- Y6TcO12 (R-3): DFT-r2SCAN effective density of states in the valence band at room temperature 8.9e+20 cm⁻³, valence-band separation Ev1 − Ev2 within the VBM spin channel 1.03 eV, absolute energy difference between the majority- and minority-spin VBMs 1.11 eV